Computed values

According to SevenNet-0 (machine-learned potential), ordered Hg0.5Zn0.5S (P3m1) (+4.5% shear deformation between [1-100] and [11-20]) has an energy relative to the unstrained cell of 2.501 meV/atom and a shear stress of 0.755 GPa.
At the PBE level, Sr2HfTiO6 (I4/m) (-1% [110] uniaxial strain) shows an energy relative to the unstrained cell of 1.128 meV/atom and a uniaxial stress, positive in tension of -2.593 GPa.
According to MACE-MPA-0 (machine-learned potential), HfTa2C3 (I4/mmm) (+0.8% [100] uniaxial strain) has an energy relative to the unstrained cell of 1.240 meV/atom and a uniaxial stress, positive in tension of 4.301 GPa.
At the PBEsol level, orthorhombic LaScO3 (Pnma) (+3% uniaxial strain along [001], other dimensions held) shows an energy relative to the unstrained cell of 10.36 meV/atom and a uniaxial stress, positive in tension of 8.378 GPa.
According to PBE, Tl2SnCl6 (Fm-3m) (+1.6% (110) biaxial strain, out-of-plane dimension fixed) has an energy relative to the unstrained cell of 0.938 meV/atom and a mean in-plane stress, positive in tension of 0.246 GPa.
According to LDA, ordered In0.5Al0.5N (P3m1) (+2% (0001) biaxial strain, out-of-plane dimension fixed) has an energy relative to the unstrained cell of 11.68 meV/atom and a mean in-plane stress, positive in tension of 7.063 GPa.
According to PET-OMat-S (machine-learned potential), Ge2BiSbS5 (Cm) (-1% [001] uniaxial strain) has an energy relative to the unstrained cell of 1.019 meV/atom and a uniaxial stress, positive in tension of 0.687 GPa.
According to PBE, In4AsN3 (P-43m) (+0.75% [111] uniaxial strain) has an energy relative to the unstrained cell of 0.297 meV/atom and a uniaxial stress, positive in tension of 0.883 GPa.
According to MACE-MPA-0 (machine-learned potential), SrPbF4 (R-3m) (+2% (0001) biaxial strain, out-of-plane dimension fixed) has an energy relative to the unstrained cell of 5.979 meV/atom and a mean in-plane stress, positive in tension of 2.600 GPa.
At the PET-OMAD-S (machine-learned potential) level, ordered Zr0.5Ti0.5H (Pmmm) ((010) plane strained biaxially by +1%) shows an energy relative to the unstrained cell of 1.051 meV/atom and a mean in-plane stress, positive in tension of 1.504 GPa.
According to PET-OMat-S (machine-learned potential), Li2W2O7 (P-1) ((001) plane strained biaxially by -1%) has an energy relative to the unstrained cell of 1.019 meV/atom and a mean in-plane stress, positive in tension of -1.261 GPa.
According to optB88-vdW, 2H-CuAlO2 (P63/mmc) (-4.5% uniaxial strain along [0001]) has an energy relative to the unstrained cell of 35.63 meV/atom and a uniaxial stress, positive in tension of -24.81 GPa.
According to PBE+D3(BJ), Mo2S3Se (Pmm2) (+3.6% biaxial strain in the (010) plane, other dimensions held) has an energy relative to the unstrained cell of 35.23 meV/atom and a mean in-plane stress, positive in tension of 8.392 GPa.
According to MACE-MPA-0 (machine-learned potential), Ti3MoRuCo (P4mm) (-0.5% biaxial strain in the (001) plane) has an energy relative to the unstrained cell of 0.786 meV/atom and a mean in-plane stress, positive in tension of -1.736 GPa.
According to PET-OMat-S (machine-learned potential), In4PAs2Sb (R3m) ((0001) plane strained biaxially by -1.5%) has an energy relative to the unstrained cell of 4.033 meV/atom and a mean in-plane stress, positive in tension of -1.451 GPa.
According to PBEsol, TaNbO5 (P2/m) (-0.75% biaxial strain in the (001) plane) has an energy relative to the unstrained cell of 1.433 meV/atom and a mean in-plane stress, positive in tension of -1.854 GPa.
According to PBE+D3(BJ), CdSnO3 (R32) ((0001) plane strained biaxially by +1.5%) has an energy relative to the unstrained cell of 5.244 meV/atom and a mean in-plane stress, positive in tension of 4.107 GPa.
At the PBE+D3(BJ) level, ordered PtS0.5Se1.5 (Cm) ((100) plane strained biaxially by -1.6%) shows an energy relative to the unstrained cell of 6.365 meV/atom and a mean in-plane stress, positive in tension of -3.244 GPa.
At the LDA level, NaInS2 (R-3m) ((0001) plane strained biaxially by +2.4%) shows an energy relative to the unstrained cell of 8.923 meV/atom and a mean in-plane stress, positive in tension of 2.966 GPa.
According to PET-MAD-S 1.6 (machine-learned potential), InTaO4 (Cmmm) ((100) plane strained biaxially by +1%) has an energy relative to the unstrained cell of 3.454 meV/atom and a mean in-plane stress, positive in tension of 4.347 GPa.
At the PBEsol level, Na2MgSe2 (Ibam) (-2.4% [001] uniaxial strain) shows an energy relative to the unstrained cell of 1.789 meV/atom and a uniaxial stress, positive in tension of -0.808 GPa.
At the GFN1-xTB (tight binding) level, ordered Sn0.125Si0.375Ge0.5 (Amm2) ((010) plane strained biaxially by -3%) shows an energy relative to the unstrained cell of 17.13 meV/atom and a mean in-plane stress, positive in tension of -3.727 GPa.
At the PBEsol level, In2PAs (P-4m2) (+1.5% uniaxial strain along [001]) shows an energy relative to the unstrained cell of 0.948 meV/atom and a uniaxial stress, positive in tension of 0.758 GPa.
According to PET-OMAD-S (machine-learned potential), TiTaC (Imma) ((001) plane strained biaxially by +2.25%) has an energy relative to the unstrained cell of 3.041 meV/atom and a mean in-plane stress, positive in tension of 1.557 GPa.